DFT results

ordered TiGe0.5Si1.5 (P2/c), (001)-oriented surface, d_slab = 4.3 Å / DFT-PBEsol / work function Φ 4.0 eV
ordered CdSe0.5Te0.5 (R3m), Bi atom occupying a Cd lattice site (BiCd) (next to 1 Se and 3 Te), 1 out of 14 / PBEsol+D3 (remark: doubtful: the moment doesn't fit the electron count, so bands are partly filled on this k-mesh) / total spin moment per cell 0.750 μB / highest spin magnetic moment among all atomic sites 0.329 μB
ordered NiGe0.5Si0.5 (P21/m), (001)-oriented surface, d_slab = 17.0 Å / DFT-r2SCAN / mean NN distance 2.289 Å / slab thickness d between the centres of the outermost atoms 16.09 Å / shortest interatomic distance 2.242 Å
Cd2AsPSe6 (R3) / MACE-MPA-0+D3(BJ) (machine-learned potential) / average volume per atom 25 Å^3/atom
MgZnSn2O6 (R3), neutral Sn-on-Mg antisite (SnMg), 40-atom supercell / DFT-PBEsol / avg. 1NN radial relaxation around the defect (+ outward, − inward) 0.104 Å / maximum displacement of a host atom from its unrelaxed position 0.213 Å
BiSbS3 (C2/m) / PBE+D3(BJ) / average volume per atom 24 Å^3/atom
IrPdGe (P4/nmm), (100)-oriented surface, d_slab = 7.8 Å / DFT-PBE / work function Φ 4.9 eV
CrSBr (Pmmn) / rev-vdW-DF2 / average volume per atom 22 Å^3/atom